Simulation summary

| Compound | Symmetry | Case | Functional | Remark | Result |
|---|---|---|---|---|---|
| MoW2 | Cmme | at the lattice parameters of TaW2 | r2SCAN | - | DOS within ~0.2 eV of EF 0.473 states/eV per atom; Drude ħω_p (rms average over x, y and z) 7.166 eV; bulk resistivity × MFP, directional mean 8.619 10⁻¹⁶ Ω m² |
| Zr2GaSb3 | P-4m2 | shear strain of +3.6% between the [100] and [001] directions | BLYP | - | DOS within ~0.2 eV of EF 0.460 states/eV per atom; ΔE vs. the undeformed cell 4.019 meV/atom; shearing stress 1.411 GPa |
| W3Pd | Pm-3n | - | PBEsol+SOC | - | DOS within ~0.2 eV of EF 0.966 states/eV per atom |
| CuZrSn | P63mc | - | TM | - | DOS within ~0.2 eV of EF 0.412 states/eV per atom |
| HgAuBi2As2 | Pm | - | optPBE-vdW | doubtful: this method may have relaxed the cell to another structure than the given one | DOS within ~0.2 eV of EF 0.346 states/eV per atom |
| V5Pd | Cmmm | -0.75% axial strain in the [001] direction | PBEsol | - | DOS within ~0.2 eV of EF 0.883 states/eV per atom; ΔE vs. the undeformed cell 0.390 meV/atom; longitudinal stress in uniaxial tension (+) or compression (−) -1.571 GPa |
| ScGe2 | Cmcm | +1% biaxial strain in the (001) plane | PBEsol | - | DOS within ~0.2 eV of EF 0.400 states/eV per atom; ΔE vs. the undeformed cell 1.903 meV/atom; avg. in-plane stress (+ = tension) 1.586 GPa |
| Cr3Si-type Ti3Pt | - | at 4.5 GPa | PBEsol | - | DOS within ~0.2 eV of EF 1.181 states/eV per atom |
| MoTaAlC | P-6m2 | - | r2SCAN | - | DOS within ~0.2 eV of EF 0.398 states/eV per atom |
| Ti2V3Cu | R-3m | - | HSE12 | - | DOS within ~0.2 eV of EF 0.745 states/eV per atom |
| BaRhSi2 | R-3m | - | LDA | - | DOS within ~0.2 eV of EF 0.683 states/eV per atom; mean Fermi speed 3.884 10⁵ m/s |
| Ta4Nb3 | P6/mmm | biaxially strained by -3.6% in the (0001) plane | LDA | - | DOS within ~0.2 eV of EF 0.831 states/eV per atom |
| NiCu5Sn2 | Amm2 | at the lattice parameters of AgCu5Sn2 | HSE06 | doubtful | DOS within ~0.2 eV of EF 0.293 states/eV per atom |
| Ru2NiAl3 | Cmmm | - | PBEsol | - | DOS within ~0.2 eV of EF 0.273 states/eV per atom |
| AgAuSe2 | C2/m | at the lattice parameters of AgAuS2 | vdW-DF | doubtful: it relaxed to a cell whose proportions differ from the given one's by over 8% | DOS within ~0.2 eV of EF 0.148 states/eV per atom |
| Au2ZnSnTe4 | I-42m | at the lattice parameters of Ag2ZnSnTe4 | r2SCAN | - | DOS within ~0.2 eV of EF 0.125 states/eV per atom |